{"formula": "free-standing (100) slab of polar orthorhombic (Pca21) ZrO2 with 6 cation layers", "case": "polar axis c, unpassivated 1×2 cell, 1 Hf replacing Zr in a 51 Å² cell, dopants in the surface layer of cations", "xc": "one-shot HSE06 on r2SCAN+rVV10 orbitals and geometries", "remark": "the same calculation in r2SCAN+rVV10 missed its lab check; the doped film is only metastable; the doped film is only metastable with the dopants in the middle", "segregation energy from the film's middle (negative if favorable) [eV per Hf]": 0.061}
{"formula": "free-standing GeO2(110) thin film (rutile, P42/mnm, 6 cation layers)", "case": "2×1 cell with bare faces: 1 Hf substituted for Ge, 36 Å² cell, dopant layer = outermost cation layer", "xc": "one-shot HSE06 on r2SCAN+rVV10 orbitals and geometries", "remark": "the same calculation in r2SCAN+rVV10 missed its lab check", "segregation energy from the film's middle (negative if favorable) [eV per Hf]": -0.232}
{"formula": "freestanding anatase-phase (I41/amd) TiO2 nanosheet with (101) faces and 6 cation layers", "case": "2×1 cell with bare faces: 1 Hf substituted for Ti, 39 Å² cell, dopant layer = outermost cation layer", "xc": "PBEsol on r2SCAN+rVV10 geometries", "remark": "the same calculation in r2SCAN+rVV10 missed its lab check", "segregation energy from the film's middle (negative if favorable) [eV per Hf]": -0.060}